Computed values

Within r2SCAN+rVV10, NaMn2AlO6 [Cmcm] is found to have a bulk modulus K of 81 GPa.